Task: estimate the r²SCAN+rVV10 result for the reaction O-H* + Ru(dmpd)2 → O-Ru(dmpd)* + Hdmpd (Ru(dmpd)2 = bis(2,4-dimethylpentadienyl)ruthenium) at a full inhibitor layer of acetic acid (bound by AcOH + OH* → C2H3O2* + H2O; 3.4 per nm²) on amorphous SiO<sub>2</sub> with 4.1 OH/nm² (1.45 nm² surface unit cell) (remark: not checked against measurements; from a constrained structure, not a true saddle; one patch of a glass that a learned potential made; the slab has a lower form).
Answer: transition-state energy relative to the separated reactants 0.74 eV, E<sub>TS</sub> − E<sub>IS</sub>, with the adsorbed state as initial state (IS) 1.52 eV and change in transition-state energy due to the inhibitor (inhibited − uninhibited, most favorable site on each) 0.64 eV